Simulation summary

Task: estimate the PBEsol result for tetragonal LiReO4 [I-4].
Answer: elastic constant C33 19.65 GPa, elastic constant C44 7.88 GPa, Poisson's ratio (Hill average) 0.325, longitudinal speed of sound in a polycrystal 2.751 km/s, transverse speed of sound in a polycrystal 1.400 km/s and elastic Debye temperature 159.1 K

Q: What does rev-vdW-DF2 give for rhombohedral Sb2S2Te [R-3m] ((0001) plane strained biaxially by +1.5%)?
A: The energy relative to the unstrained cell is 2.923 meV/atom and the mean in-plane stress, positive in tension is 1.223 GPa.

Q: What does PBEsol+D3(BJ) give for monoclinic KBaGaO3 [C2/m] (remark: doubtful)?
A: The hole mass (harmonic mean over directions) is 1.657 m_e.

Task: estimate the r2SCAN+D3(BJ) result for trigonal HgB2C8N8 [P-3m1].
Answer: energy of formation 0.3 eV per atom

Q: What does r2SCAN give for cubic Mg3CdTe4 [P-43m] (uniaxially strained by -1% along [111])?
A: The lattice constant a is 6.475 Å, the density is 4.256 g/cm³, the mean distance to the nearest neighbour is 2.793 Å, the shortest distance from Mg to its first shell of neighbours is 2.786 Å, the longest distance from Mg to its first shell of neighbours is 2.794 Å and the mean transverse strain is 0.286 %.

Q: What does WC give for Sn7Ge4Si [P3m1] (+2.4% biaxial strain in the (0001) plane, other dimensions held)?
A: The computed band gap is 0.0 eV.

Task: estimate the LDA result for orthorhombic SrScCuTe3 [Cmcm] (constrained to the BaScCuTe3 lattice).
Answer: computed band gap 0.1 eV

Q: What does r2SCAN give for cubic Ba3PtN [Pm-3m]?
A: The density of states within about 0.2 eV of the Fermi level is 0.502 states/eV per atom, the Drude plasma energy (mean over directions) is 3.037 eV and the resistivity times mean free path, ρλ (mean over directions) is 26.32 10⁻¹⁶ Ω m².

Task: estimate the r2SCAN result for Mg3BN3 [P4/mmm] (at 15 GPa).
Answer: change in volume -9.283 %

Q: What does PET-OMAD-S (machine-learned potential) give for tetragonal TiPtPd2 [P4/mmm]?
A: The shear modulus (Hill average) is 102.6 GPa, the Young's modulus (Hill average) is 263.3 GPa, the elastic constant C11 is 304.6 GPa, the elastic constant C12 is 157.6 GPa, the elastic constant C13 is 147.1 GPa and the elastic constant C33 is 306.5 GPa.

Task: estimate the r2SCAN result for trigonal RuAg [P3m1].
Answer: net moment 0.2 μB per atom

Q: What does PBEsol give for RbLuTe2 [P63/mmc]?
A: The energy of formation is -1.3 eV per atom.